DFT results

DFT (r2SCAN) gives NiS2(100) surface (space group Pnnm, #58) (film thickness 18.1 Å) a work function Φ of 5.18 eV.